At the r²SCAN level, YbAl2S4 (Cccm) (at 600 K) shows a lattice thermal conductivity of 1.5 W m⁻¹ K⁻¹, an isotopically pure lattice thermal conductivity of 1.5 W m⁻¹ K⁻¹, a phonon thermal conductivity κ$_{ph}$ in grains of size 100 nm of 1.3 W m⁻¹ K⁻¹, a phonon thermal diffusivity of 0.83 mm²/s, a heat capacity at constant volume (C$_v$) of 1.84 MJ/(m³ K) and a heat-capacity-weighted phonon–phonon linewidth in per cent of frequency of 5.0. According to r²SCAN+rVV10, YMnInSe3 (P21/m) (at 300 K) has a lattice thermal conductivity of 0.67 W m⁻¹ K⁻¹, an isotopically pure lattice thermal conductivity of 0.67 W m⁻¹ K⁻¹, a phonon thermal conductivity κ$_{ph}$ in grains of size 100 nm of 0.56 W m⁻¹ K⁻¹, a phonon thermal diffusivity of 0.46 mm²/s, a heat capacity at constant volume (C$_v$) of 1.45 MJ/(m³ K) and a heat-capacity-weighted phonon–phonon linewidth in per cent of frequency of 4.7. At the r²SCAN level, AlSnSbO$_6$ (#163) (at T = 600 K) shows an a-axis phonon thermal conductivity κ$_{ph}$ of 10 W m⁻¹ K⁻¹, a LTC along the b-axis of 10 W m⁻¹ K⁻¹ and a c-axis phonon thermal conductivity k$_{ph}$ of 11 W m⁻¹ K⁻¹. At the r²SCAN level, Al5As2PSe3 (Pmm2) (at 300 K) shows a lattice thermal conductivity of 14 W m⁻¹ K⁻¹, an isotopically pure lattice thermal conductivity of 15 W m⁻¹ K⁻¹, a phonon thermal conductivity κ$_{ph}$ in grains of size 100 nm of 7.1 W m⁻¹ K⁻¹, a phonon thermal diffusivity of 9.3 mm²/s, a heat capacity at constant volume (C$_v$) of 1.54 MJ/(m³ K) and a heat-capacity-weighted phonon–phonon linewidth in per cent of frequency of 0.56.